Simulation summary

When YGe2 (I4/mmm) is calculated with AM05, the mean density of states in a window of roughly ±0.2 eV centred on E<sub>F</sub> is 0.653 states/eV per atom and the average v<sub>F</sub> is 5.094 10⁵ m/s.

We ran DFT-PBEsol on Tl4MoS4 (P-43m) and found that its mean density of states in a window of roughly ±0.2 eV centred on E<sub>F</sub> is 0.595 states/eV per atom and its spin polarisation in the vicinity of the Fermi level is 2.37 %.

We ran optB88-vdW on Sn3Se4 (C2/m) (at 4.5 GPa) and found that its mean density of states in a window of roughly ±0.2 eV centred on E<sub>F</sub> is 0.343 states/eV per atom.

We ran DFT-HSE06 on SrAuCu<sub>4</sub> (P-6m2, no. 187) and found that its mean density of states in a window of roughly ±0.2 eV centred on E<sub>F</sub> is 0.325 states/eV per atom.

When Ti<sub>2</sub>BiSb<sub>3</sub> (Fmm2, no. 42) ((001) biaxial strain, ε<sub>∥</sub> = +1%, ε<sub>⊥</sub> = 0) is calculated with DFT-PBEsol, the mean density of states in a window of roughly ±0.2 eV centred on E<sub>F</sub> is 0.373 states/eV per atom, the strain energy is 2.689 meV per atom and the average in-plane stress (tensile positive) is 2.101 GPa.

When MnB (Cmcm) (+2% biaxial strain in the (001) plane) is calculated with DFT-r2SCAN, the mean density of states in a window of roughly ±0.2 eV centred on E<sub>F</sub> is 0.387 states/eV per atom, the average v<sub>F</sub> is 3.485 10⁵ m/s, the spin polarisation in the vicinity of the Fermi level is 6.82 % and the maximum site-projected spin moment is 2.426 μB.

We ran DFT-HSE06 on NbMnNiAl (F-43m, no. 216) (in the NbMnIrAl lattice) and found that its mean density of states in a window of roughly ±0.2 eV centred on E<sub>F</sub> is 0.613 states/eV per atom, its spin polarisation in the vicinity of the Fermi level is -74.02 %, its stiffness matrix element C44 is 64.92 GPa and its maximum site-projected spin moment is 3.536 μB.

We ran GAM on Fe<sub>5</sub>CoNi (Cm, no. 8) (under biaxial strain of -1.5% in the (100) plane) and found that its mean density of states in a window of roughly ±0.2 eV centred on E<sub>F</sub> is 0.798 states/eV per atom, its spin polarisation in the vicinity of the Fermi level is -65.90 %, its maximum site-projected spin moment is 2.895 μB, its strain energy is 5.151 meV per atom and its average in-plane stress (tensile positive) is -3.997 GPa.

When NiS2 (P-3m1) is calculated with vdW-DF3-opt1, the mean density of states in a window of roughly ±0.2 eV centred on E<sub>F</sub> is 0.463 states/eV per atom and the average v<sub>F</sub> is 4.425 10⁵ m/s.

We ran DFT (LDA) on EuMg<sub>5</sub> (P6/mmm, no. 191) and found that its mean density of states in a window of roughly ±0.2 eV centred on E<sub>F</sub> is 0.839 states/eV per atom, its spin polarisation in the vicinity of the Fermi level is 28.40 % and its maximum site-projected spin moment is 6.796 μB.

We ran DFT (LDA) on CoAg (R-3m, no. 166) ((0001) biaxial strain, ε<sub>∥</sub> = +1.6%, ε<sub>⊥</sub> = 0) and found that its mean density of states in a window of roughly ±0.2 eV centred on E<sub>F</sub> is 1.233 states/eV per atom, its average v<sub>F</sub> is 3.044 10⁵ m/s, its spin polarisation in the vicinity of the Fermi level is -75.30 %, its maximum site-projected spin moment is 1.702 μB, its E<sub>MAE</sub> (easy axis > 0) is -0.090 meV per atom and its magnetocrystalline anisotropy constant K (K > 0 for an easy axis) is -1.054 MJ/m³.

We ran SCAN on TiNbN<sub>2</sub> (R-3m, no. 166) (in the TiVN<sub>2</sub> lattice) and found that its mean density of states in a window of roughly ±0.2 eV centred on E<sub>F</sub> is 0.354 states/eV per atom and its average v<sub>F</sub> is 8.113 10⁵ m/s.

When La<sub>3</sub>Al<sub>4</sub>Ge<sub>2</sub> (C2/m, no. 12) is calculated with LDA+SOC, the mean density of states in a window of roughly ±0.2 eV centred on E<sub>F</sub> is 0.394 states/eV per atom.

We ran HSE12s on CaNi<sub>2</sub>Sb<sub>2</sub> (I4/mmm, no. 139) and found that its mean density of states in a window of roughly ±0.2 eV centred on E<sub>F</sub> is 0.324 states/eV per atom.

When CsPo (F-43m, no. 216) is calculated with DFT-r2SCAN, the mean density of states in a window of roughly ±0.2 eV centred on E<sub>F</sub> is 5.588 states/eV per atom, the average v<sub>F</sub> is 0.441 10⁵ m/s and the structural energy difference relative to the Pbam form is 722.1 meV per atom.

When Pb<sub>3</sub>SeTe<sub>2</sub> (Cmmm, no. 65) is calculated with DFT-r2SCAN, the mean density of states in a window of roughly ±0.2 eV centred on E<sub>F</sub> is 0.415 states/eV per atom.

When Ba<sub>2</sub>PtNi<sub>3</sub> (R-3m, no. 166) (+2% axial strain along [0001] at fixed cross-section) is calculated with DFT-HSE06, the mean density of states in a window of roughly ±0.2 eV centred on E<sub>F</sub> is 0.138 states/eV per atom, the strain energy is 2.857 meV per atom and the uniaxial stress σ (positive in tension) is 2.352 GPa.

We ran DFT-PBEsol on Sc<sub>6</sub>RuSe<sub>2</sub> (P-62m, no. 189) (external pressure of 12 GPa) and found that its mean density of states in a window of roughly ±0.2 eV centred on E<sub>F</sub> is 0.851 states/eV per atom.

When VAu (Pm-3m) is calculated with WC (remark: doubtful), the mean density of states in a window of roughly ±0.2 eV centred on E<sub>F</sub> is 0.948 states/eV per atom.

We ran WC on AuBr<sub>3</sub> (R-3m, no. 166) and found that its mean density of states in a window of roughly ±0.2 eV centred on E<sub>F</sub> is 0.467 states/eV per atom and its average v<sub>F</sub> is 2.384 10⁵ m/s.

We ran DFT-HSE06 on NbO (P4/nmm, no. 129) and found that its mean density of states in a window of roughly ±0.2 eV centred on E<sub>F</sub> is 0.522 states/eV per atom and its average v<sub>F</sub> is 4.898 10⁵ m/s.

We ran optB86b-vdW on Ti2Rh (I4/mmm) and found that its mean density of states in a window of roughly ±0.2 eV centred on E<sub>F</sub> is 0.498 states/eV per atom and its average v<sub>F</sub> is 3.954 10⁵ m/s.

When TaCo<sub>3</sub>Si<sub>5</sub> (I-4m2, no. 119) is calculated with DFT-PBEsol, the mean density of states in a window of roughly ±0.2 eV centred on E<sub>F</sub> is 0.305 states/eV per atom, the Voigt–Reuss–Hill shear modulus is 87.89 GPa, the Young's modulus E in the Hill approximation is 229.5 GPa, the stiffness matrix element C11 is 326.2 GPa, the stiffness matrix element C12 is 117.5 GPa and the stiffness matrix element C13 is 147.8 GPa.

When Mg<sub>4</sub>CuGa (I422, no. 97) (external pressure of 8 GPa) is calculated with DFT-HSE06, the mean density of states in a window of roughly ±0.2 eV centred on E<sub>F</sub> is 0.310 states/eV per atom.